PET-OMat-S (machine-learned potential) run on Cs2BaCd2Te4 (space group C2/m), (010) surface, 7.1 Å film finished: E_surf = 0.32 J m-2
r²SCAN run on C1 La6 O5(010) (space group C2/m, No. 12), 5.5 Å thick film finished: mean NN distance = 2.494 angstrom, geometric slab thickness excluding atomic radii = 3.626 angstrom, smallest interatomic separation = 2.425 angstrom
GGA-PBEsol run on In1 Nb1 (space group I4/mmm, No. 139), neutral N interstitial defect, 24-atom supercell finished: electronic density of states near the Fermi level (within about 0.4 eV) = 0.582 states/eV per atom
r²SCAN run on As1 Ba2 Ge1 Pt6(101̄0) (space group R3̄m, No. 166), 7.7 Å thick film finished: E_surf = 0.97 J m-2
HSE06 run on Ga7 Te10 (space group R32, No. 155), Li replacing Ga (site 2 of 3), 1 in every 14 substituted finished: a = 14.75 angstrom, lattice constant c = 17.90 angstrom, average distance from the dopant site to its 4 nearest neighbors = 2.732 angstrom, volume change per atom = 1.208 %
r²SCAN run on Sr4Cu3Ga (space group Pmm2) finished: a = 4.466 angstrom, lattice parameter b = 4.582 angstrom, lattice constant c = 11.31 angstrom
r²SCAN run on Ga2 S3 Te1 Tl2 (space group Pm, No. 6) finished: atomic volume = 25.9 A^3/atom
PBEsol+DMFT run on Hf1 Se3 Te1 V1 (space group Pm, No. 6) finished: highest long-lived on-site d-electron moment in the paramagnetic (PM) phase = 1.488 μ_B, largest instantaneous d-shell moment m_inst = 2.204 μ_B, mass enhancement m*/m = 2.301